Calculated properties

## tetragonal AlNaSe2 (I-42d)
revTPSS results
theoretical band gap E_g: 3.04 eV

## HfNbCSn, (10-10) film, about 8 Å thick, with Al for the outermost Sn
r2SCAN meta-GGA results
work function φ: 3.90 eV

## monoclinic Zr3Sr2O8(110) slab (C2/m), slab thickness = 16.9 Å
r2SCAN meta-GGA results
E_vac − E_CBM: 1.54 eV

## monoclinic AlNa3F6 (P2_1/c)
PBE0 results
theoretical widest DOS gap near the Fermi level E_F: 9.955 eV
theoretical highest occupied to lowest unoccupied eigenvalue gap: 9.955 eV

## LaOBr, film with its surfaces parallel to the (101) planes, ca. 14 Å thick, outermost lanthanum exchanged for yttrium
r2SCAN meta-GGA results
ionization potential: 5.04 eV

## cubic AlWNb6 (Pm-3), neutral Al_W, 32-site supercell, all Δμ = 0 relative to the elemental phases
r2SCAN+D3(BJ) results
formation energy: -1.11 eV

## orthorhombic RhV(100) slab (Cmmm), slab thickness = 11.5 Å
DFT (PBEsol) results
work function φ: 4.62 eV

## cubic Zn7V (Fm-3m), neutral Vac_Zn (next to 2 V and 10 Zn), 32 atoms per supercell
PBEsol+DMFT results
max. long-lived d moment (PM state): 1.790 Bohr magnetons
instantaneous d-shell moment (maximum over sites): 2.634 Bohr magnetons

## tetragonal La4CaTe5 (I4/m), neutral N_i, 30 atoms per supercell
r2SCAN meta-GGA results
maximum atomic displacement in the host lattice: 0.410 Å

## rhombohedral MoScO2(11-20) slab (R-3m), slab thickness = 10.6 Å
DFT (PBEsol) results
remark: doubtful: the cells may differ in a second way, such as a distortion that only some of them made, so their differences needn't come from the stated change
mean density of states in a window of roughly ±0.2 eV centred on E_F: 0.411 states/eV per atom

## trigonal VNbI6 (P-31m)
HSE06+D3(BJ) results
theoretical widest DOS gap near the Fermi level E_F: 0.875 eV
theoretical highest occupied to lowest unoccupied eigenvalue gap: 0.875 eV
largest atomic spin magnetic moment: 2.553 Bohr magnetons

## hexagonal Pd2AsTe(11-20) slab (P-6m2), slab thickness = 7.9 Å
DFT (PBEsol) results
surface energy γ: 0.65 J/m2

## tetragonal Ga3PtBa (I4mm)
HSE06 hybrid DFT results
theoretical band gap E_g: 0.00 eV

## Mg3Sn5O8 (Cmm2), sheet, 1 layer
r2SCAN+D3(BJ) results
ΔE_f: -1.74 eV/atom

## NbCu2 (P63/mmc)
HSE06 hybrid DFT results
remark: doubtful: it includes the strain energy of another functional's geometry
ΔE_f: 0.19 eV/atom

## BiCuO2 (C2/m)
DFT (PBEsol) results
average volume per atom: 17.1 Å³ per atom